Simulation summary

When V$_{Sb}^{0}$ (next to 2 Al and 2 In) in Al$_{3}$InAsSb$_{3}$ [Pm] (32 atoms per supercell, pure elements as reference) is calculated with optB88-vdW (remark: doubtful: it includes the strain energy of another functional's geometry), the E$_{f}$ is 1.63 eV.

When V$_{Zr}^{0}$ in Zr$_{2}$Br$_{3}$Cl$_{3}$ [P-62m] (24 atoms per supercell, pure elements as reference) is calculated with DFT (LDA) (remark: doubtful: it includes the strain energy of another functional's geometry), the E$_{f}$ is 1.64 eV.